First-principles data

CdSn₂P₂ (I4₁/amd)
functional: DFT-r2SCAN
mean atomic volume: 28 Å³ per atom

LaSnBi (Cmcm)
functional: phonons alone in PBEsol, at 300 K
electronic mean free path ℓ at T = 300 K: 10.6 nm

Ag₂CuTaTe₄ (P4̄2m)
functional: DFT-HSE06
calculated energy gap: 1.8 eV

CaTh₂N₂F₄ (I4/mmm)
functional: DFT-r2SCAN
mean atomic volume: 15 Å³ per atom

Rb2Au2Cd (Immm)
functional: DFT-r2SCAN
D_calc: 7.24 g cm⁻³
formation energy with respect to competing phases: 24 meV atom⁻¹
crystal binding energy relative to isolated atoms: 2.15 eV/atom
DOS(EF): 0.38 per eV per atom

CaMg2I3Br3 (P31m)
functional: optB88-vdW
D_calc: 4.02 g cm⁻³

MgCrMoO₄ (P4₁22)
functional: r²SCAN+U
remark: the magnetic order is undecided
maximum local magnetic moment: 2.46 μB
saturation magnetic polarisation Js: 0.22 T
energy by which FM order is favored over the best competing order: -118 meV per magnetic atom

K₂Zn (Pnma)
functional: r²SCAN+rVV10
mean atomic volume: 52 Å³ per atom

PaPtP (P3m1)
functional: DFT-r2SCAN
D_calc: 13.23 g cm⁻³
crystal binding energy relative to isolated atoms: 6.37 eV/atom

K₂MoO₄(CO₂) (C2)
functional: DFT-PBEsol
calculated energy gap: 4.6 eV

NbAsS (Immm)
functional: DFT-r2SCAN
spectral width of the hyperbolic region: 0.29 eV
CIELAB chroma C*ab: 2
perceptual lightness L*: 73
a*: 2
b* color value (+ yellow, − blue): 0.00
smallest eigenvalue of the plasma frequency tensor: 1.85 eV

Zn₂SnO₄ (P4₁22)
functional: evGW0
calculated energy gap: 4.0 eV

LiRhPtGe (F4̄3m)
functional: DFT-r2SCAN
D_calc: 12.00 g cm⁻³
formation energy with respect to competing phases: 8 meV atom⁻¹
crystal binding energy relative to isolated atoms: 4.79 eV/atom
DOS(EF): 0.46 per eV per atom

AgAlI₄ (I4̄)
functional: r²SCAN+rVV10
min. optical phonon freq.: 32 cm^-1
highest zone-centre phonon wavenumber with the longitudinal-optical (LO) correction: 349 cm^-1
frequency ω for in-phase motion of silver and its periodic copies: 80 cm^-1

YNi₂Si₂ (I4/mmm)
functional: DFT-r2SCAN
B0: 140 GPa
shear modulus: 61 GPa
Young's modulus: 161 GPa

antiperovskite Mn3ZnN (Pm-3m)
functional: DFT-r2SCAN
D_calc: 6.62 g cm⁻³
formation energy with respect to competing phases: -34 meV atom⁻¹
crystal binding energy relative to isolated atoms: 3.56 eV/atom
DOS(EF): 0.37 per eV per atom